{"formula": "Si2WZr2", "sg": "P4/mbm, no. 127", "xc": "r2SCAN", "volume [Å³ per atom]": 17.0}
{"formula": "Os2Pu", "sg": "P63/mmc, no. 194", "xc": "PBEsol+SOC", "density of states within about 0.4 eV of the Fermi level [states/eV per atom]": 1.926, "largest spin moment on one atom [μB]": 4.098, "largest orbital moment on one atom, in size [μB]": 2.344}
{"formula": "HgTe3Zn2", "sg": "P1, no. 1", "xc": "HSE06", "formation energy [eV per atom]": -0.35}
{"formula": "Ba2O2Se2Sn", "sg": "P21/m, no. 11", "xc": "HSEsol", "onset of strong absorption (10 per μm) [eV]": 3.456, "reflectance at 589 nm [%]": 16.24, "refractive index at 589 nm": 2.350, "extinction coefficient at 589 nm": 0.000, "refractive index at 193 nm": 2.332, "extinction coefficient at 193 nm": 1.589}
{"formula": "AlBCu2Se4", "sg": "Ama2, no. 40", "xc": "PET-OMat-S (machine-learned potential)", "bulk modulus [GPa]": 70}
{"formula": "Hf4Ru3Zn", "sg": "P4/mmm, no. 123", "case": "at 8 GPa", "xc": "LDA", "density of states within about 0.2 eV of the Fermi level [states/eV per atom]": 0.274}
{"formula": "HfPd5", "sg": "Cmmm, no. 65", "xc": "MACE-MPA-0 (machine-learned potential)", "formation energy [eV per atom]": -0.63}
{"formula": "Hf7Ni6", "sg": "R-3m", "xc": "SevenNet-l3i5 (machine-learned potential)", "bulk modulus [GPa]": 131}